Calculated properties

* Ba6S2Se3Te (C2/m), conduction electrons: r2SCAN with spin–orbit coupling maximum PF/τ at room temperature 11 ×10¹⁰ W/(m K² s), maximum PF/τ at 600 K 28 ×10¹⁰ W/(m K² s), maximum PF/τ at 900 K 49 ×10¹⁰ W/(m K² s)